compound & symmetry & system & method & remark & result \\
\hline
Cd$_2$Pb$_4$S$_3$Se$_3$ & C2/m, no. 12 & - & DFT-LDA & doubtful: it includes the strain energy of another functional's geometry & formation energy -0.51 eV per atom \\
Co$_3$PdPt & R3m, no. 160 & - & EAM (force field) & without LO-TO splitting & highest zone-center phonon frequency 278 cm⁻¹ \\
Br$_4$FrNbO & C2, no. 5 & neutral vacant Fr site, 35-site supercell & optPBE-vdW & - & calculated widest gap near the Fermi level 1.544 eV; calculated gap between filled and empty levels 0.172 eV \\
lithium aluminum selenide (LiAlSe2) & #33 & (010) surface plane, 16.5-Å-thick slab & DFT-LDA & - & ionization potential 6.38 eV \\